- cubic Ta₄Pt₄Al₃In in P4̄3m, #215: DFT-PBEsol S-wave velocity of the polycrystalline material 2.531 km s⁻¹, Debye temperature from elastic constants 318.5 K